{"compound": "corundum (alumina)", "system": "nearest-neighbor Ga(Al)–C(Al) pair, defect charge +2, electron spin 1/2, point symmetry ~C1", "method": "PBEsol on HSE06 geometries", "sum of Al atomic spin populations [electrons]": -0.01, "sum of C atomic spin populations [electrons]": 0.00, "sum of Ga atomic spin populations [electrons]": 0.00, "sum of O atomic spin populations [electrons]": 1.01}
{"compound": "amorphous In-Zn oxide (In:Zn = 2:1)", "system": "O atom (bonded to 2 In and 2 Zn; 2.95 Å from the defect) at an O vacancy holding two H (charge +2; as one H on metal and a hydroxyl; the missing O was bonded to 4 In; nearest metals In at 1.9 Å, In at 2.4 Å, In at 2.5 Å, In at 2.9 Å and Zn at 3.5 Å)", "method": "LAK on r²SCAN geometries", "remark": "such values missed their lab check; a learned potential made the glass; the sign means little, as η is near 1", "¹⁷O QCC (C_Q) [MHz]": 1.43}
{"compound": "4H-SiC(000-1) with one H on each top C atom, after adsorbing 3.1 HF per nm²", "system": "surface unit cell of 0.98 nm²", "method": "r²SCAN+rVV10", "remark": "a rebuilt layer, which a real surface needn't reach; on the hexagonally stacked one of this polytype's two terraces", "total number of ruptured back bonds in the cell": 3}
{"compound": "a bilayer of SnSSe (Se-Sn-S from the bottom) on ZrS2 in AbC AbC stacking", "system": "sites lettered from the bottom, anions in capitals, strained to a common lattice", "method": "r²SCAN+rVV10", "remark": "not checked against measurements", "vertical separation between the closest atomic planes of neighboring layers [Å]": 3.098, "ΔV (top vacuum − bottom vacuum) [mV]": -274.9, "interlayer shear phonon frequency with the layers treated as rigid [1/cm]": 17.1, "interlayer breathing frequency ωLB in the rigid-layer model [1/cm]": 34.4, "Δne transferred from the lower to the upper layer [×10¹² cm⁻²]": -0.75}
{"compound": "GaN (gallium nitride)", "system": "nearest-neighbor Zn(Ga)–Mg(Ga) pair, net charge 0, S = 1 spin state, roughly Cs-symmetric", "method": "r²SCAN on HSE06 geometries", "remark": "probably depends on the cell's size", "sum of Ga atomic spin populations [electrons]": -0.06, "sum of Mg atomic spin populations [electrons]": 0.01, "sum of N atomic spin populations [electrons]": 1.99, "sum of Zn atomic spin populations [electrons]": 0.06}
{"compound": "hydroxylated m-HfO2(-111) with 2.3 terminal and 2.3 bridging OH groups per nm²", "system": "band of the twist of CH2 bonded to C and Ga (mixed with the rock of CH3 bonded to C; the higher in wavenumber of 2 such; one mode per cell) at the reacting site after the step O-H* + GaEt3 → O-GaEt2* + C2H6, 1.3 nm² supercell", "method": "r²SCAN+rVV10", "remark": "not checked against measurements; the product may have lower forms", "absolute IR intensity A per cell (E-field perpendicular to the surface) [km/mol]": 0.4}
{"compound": "Ge–Ge bond scission by OH⁻ in water for the germanium model cluster Ge(GeH3)(OH)2–GeH3", "system": "with 6 extra explicit water molecules and 1 M etchant, via an associative route", "method": "PBE0-D3(BJ)/SMD//B3LYP-D4", "remark": "this method missed its lab check; the change with temperature is unreliable; ωB97M-V's barriers for Ge and SiGe are far above those from measured etch rates", "log₁₀(k_TST/s⁻¹) per bond (80 °C, [etchant] = 1 M)": 2.0}
{"compound": "monoclinic ZrO2", "space_group": "P21/c", "system": "Ga on Zr's site next to Ge on Zr's site, in its lowest form at each charge", "method": "HSE06 hybrid DFT", "remark": "not checked against measurements", "ΔEf (q = -3, EF = E_VBM) at a hydrostatic volume change ΔV/V0 = -1.5% [meV]": 164, "ΔEf (q = -3, EF = E_VBM) at a hydrostatic volume change ΔV/V0 = +1.5% [meV]": -112, "change in defect formation energy at -2% biaxial strain in the (001) plane for charge state -3, with the Fermi level at the VBM [meV]": 280, "change in defect formation energy at +2% biaxial strain in the (001) plane for charge state -3, with the Fermi level at the VBM [meV]": -274, "ΔEf (q = -3, EF = E_VBM) at -1% strain under uniaxial stress along [100] [meV]": 130, "ΔEf (q = -3, EF = E_VBM) at +1% strain under uniaxial stress along [100] [meV]": -129}
{"compound": "GaAs (gallium arsenide)", "system": "nearest-neighbor H(i)–Ga(As) pair, total magnetization (μB): 1 for q = 0, 0 for q = -1", "method": "r2SCAN meta-GGA", "ΔQ (0/-1) [amu^½ Å]": 2.07, "maximum atomic displacement between charge states 0 and -1 [Å]": 0.10}
{"compound": "wet-etch step in which H3PO4 in water breaks the Si-N bond of the SiBN cluster model SiF3-NHBH2", "system": "with 3 extra explicit water molecules and 1 M etchant, via an associative route", "method": "LC-ωPBE-D3(BJ)/SMD//B3LYP-D4", "remark": "this method missed its lab check; ωB97M-V's Si-N barriers are far below those from measured etch rates", "overall free-energy barrier ΔG‡ (25 °C, largest climb from the reactants or any earlier minimum) [kJ mol⁻¹]": 56.5, "log₁₀(k_TST/s⁻¹) per bond (25 °C, [etchant] = 1 M)": 2.9}
{"compound": "ordered Hf0.5Zr0.5O2", "space_group": "Pc", "system": "nearest-neighbor V(O)–Ga(Hf) pair, polar o-phase, (001) planes stacked Hf/Zr/Hf/Zr, q = -2, spin state S = 1/2, O site with a first shell of 2 Hf + 1 Zr at d_avg = 2.11 Å, local symmetry ~C1", "method": "HSE06 hybrid DFT", "sum of Ga atomic spin populations [electrons]": 0.23, "sum of Hf atomic spin populations [electrons]": 0.13, "sum of O atomic spin populations [electrons]": 0.31, "sum of Zr atomic spin populations [electrons]": 0.32}
{"compound": "hydroxylated wurtzite ZnO(10-10), with 3.0 terminal OH, 3.0 bridging OH and 3.0 H2O per nm²", "system": "etch step *Zn + *OH + HI(g) → *Zn-I + H2O(g) (HI turning OH into H2O), 1.34 nm² supercell", "method": "HSE06-D3(BJ)//r²SCAN+rVV10", "remark": "not checked against measurements", "binding energy of the reactant to the surface (negative if bound) [eV]": -0.29, "energy of reaction for infinitely separated reactants and products [eV]": -1.33, "reaction energy before product desorption (relative to isolated reactants) [eV]": -1.34, "desorption energy of the gas-phase product [eV]": 0.01}
{"compound": "decomposition of CH3OH* into CH2OH* and H* over Rh(211) with MeCp preadsorbed at 1.7 × 10¹⁴ cm⁻²", "system": "1.78 nm² surface supercell", "method": "harmonic transition-state theory on r²SCAN+rVV10//rev-vdW-DF2", "remark": "the same calculation in rev-vdW-DF2 missed its lab check on clean surfaces' barriers; the layer has a lower arrangement that the search missed; any barrier to entering the layer is left out; the slab's lower magnetic state isn't used", "decadic logarithm of the reactive sticking coefficient at 300 °C in the absence of blocking by the layer": -0.1}
{"compound": "amorphous SiO2 with 4.1 × 10¹⁴ F atoms/cm²", "system": "etch step (*O)3SiF + CF4(g) → (*O)2SiF2 + *OCF3 (CF4 breaking the Si-O back bond), cleavage of the 1.64 Å bond of the Si initially coordinated by F at 1.56 Å and O at 1.61, 1.62 and 1.64 Å, cell area 1.45 nm²", "method": "HSE06-D3(BJ)//r²SCAN+rVV10 with a ωB97M-V cluster correction", "remark": "not checked against measurements; one patch of a glass that a learned potential made; one site of one small amorphous model; the surface is metastable, as it has a lower form", "binding energy of the reactant to the surface (negative if bound) [eV]": -0.24, "reaction energy from separated reactants to product [eV]": -1.31}
{"compound": "the reaction CH3CH2OH* → CH2CH2OH* + H* on Ru(0001) precovered with 1.9 (MeCp) per nm²", "system": "1.59 nm² cell", "method": "r²SCAN+rVV10//rev-vdW-DF2", "remark": "the same calculation in rev-vdW-DF2 missed its lab check on clean surfaces' barriers; the clean surface's cell may differ in width", "ΔΔE_TS (covered − clean, each vs. gas phase) [eV]": 0.47}
{"compound": "Si (silicon)", "system": "nearest-neighbor H(i)–Zn(Si) pair, ground-state structure at each charge state q", "method": "DD-r²SCAN", "defect relaxation volume for q = 0 [Å3]": 10.0, "min. slope of formation energy vs. (001) biaxial tensile strain across orientational variants of the defect, charge 0 [meV/%]": -83, "(dE_f/dε_∥)_max over orientations, (001) biaxial strain, tension positive, q = 0 [meV/%]": -75, "rate of change of the formation energy with uniaxial-stress tensile strain along [110], q = 0, lowest value over orientations [meV/%]": -69, "strain sensitivity of the defect formation energy under [110] uniaxial tensile stress, signed maximum over orientations (q = 0) [meV/%]": -2}
{"compound": "single Mn atom inserted into an amorphous SiN:H network with 20 at.% H", "system": "charge state q = +2, electron chemical potential at midgap, average over the cells' most stable sites", "method": "HSE06 on r²SCAN geometries", "remark": "not checked against measurements; the glass is a bond-switching model; the guest binds to a flaw of the glass in some cells", "solution energy (atomic Mn reference) [eV]": -1.45}
{"compound": "GaP (gallium phosphide)", "system": "Ar(i) defect, using elemental reference phases for the atomic chemical potentials", "method": "rev-vdW-DF2 with HSE06 band edges", "remark": "a lower state may be missing; not checked against measurements", "formation energy ΔEf with the Fermi level at the center of the bandgap [eV]": 5.45, "defect charge state q (EF at midgap) [e]": 0.00}
{"compound": "Os adatom on Al(111)", "method": "DFT (PBEsol)", "remark": "the same calculation in r2SCAN+rVV10 missed its lab check on barriers; it's partly embedded in the top layer", "surface migration energy by the hopping mechanism, easiest direction [eV]": 0.511, "surface exchange barrier [eV]": 0.033}
{"compound": "Si2ON2", "space_group": "Cmc21", "system": "Ca on Si's site", "method": "DD-RSH-CAM", "remark": "a charge may not be stable; the host's gap may be too wide", "(+2/+1) charge transition level above the VBM [eV]": 1.91, "(+2/+1) charge transition level below the CBM [eV]": 6.22}
{"compound": "monoclinic gallium oxide", "system": "nearest-neighbor Li(Ga)–F(O) pair, charge +2, spin 3/2, on the Ga site with 4 O at a mean 1.84 Å and the O site with 4 Ga at a mean 2.01 Å, about Cs symmetry, nucleus: F with 1 Li at 1.79 Å and 1 Ga at 2.10 Å, part of the defect, 3.24 Å from the atom with the most spin", "method": "r²SCAN on HSE06 geometries", "remark": "the ground state is unsure; in a test radical the isotropic part was over 25% off the all-electron value", "isotropic ¹⁹F hyperfine coupling constant [MHz]": -5.07, "¹⁹F dipolar hyperfine coupling T (A∥ = A_iso + 2T) [MHz]": 2.05}
{"compound": "non-crystalline In-Zn oxide of metal composition In:Zn = 1:5", "system": "O atom (bonded to 4 Zn; 3.76 Å from the defect) at an O vacancy (charge +2; the missing O was bonded to 4 Zn; nearest metals Zn at 2.1 Å, Zn at 2.4 Å, Zn at 2.5 Å, Zn at 3.1 Å and Zn at 3.2 Å)", "method": "r2SCAN meta-GGA", "remark": "such values missed their lab check; a learned potential made the glass; includes a lasting rearrangement of the glass", "¹⁷O QCC (C_Q) [MHz]": -2.54, "electric-field-gradient (EFG) asymmetry η": 0.20}
{"compound": "Ti-on-Ga substitutional defect near the amorphous HfO2/amorphous InGaZnO4 heterointerface", "system": "2.9 Å into the a-InGaZnO4 from interface 1", "method": "r2SCAN meta-GGA", "remark": "one site in one model; shallow levels aren't counted", "stable charge state q for any EF in the a-InGaZnO4 gap [e]": 1}
{"compound": "non-crystalline Ga-Zn oxide of metal composition Ga:Zn = 5:1", "system": "O atom (bonded to 1 Ga and 2 Zn; 3.90 Å from the defect) at interstitial H (charge +1; as a hydroxyl; nearest metals Ga at 2.4 Å, Ga at 2.5 Å, Ga at 2.5 Å, Zn at 3.0 Å and Ga at 3.1 Å)", "method": "HSE06 on r²SCAN geometries", "remark": "such values missed their lab check; a learned potential made the glass", "¹⁷O QCC (C_Q) [MHz]": 5.11}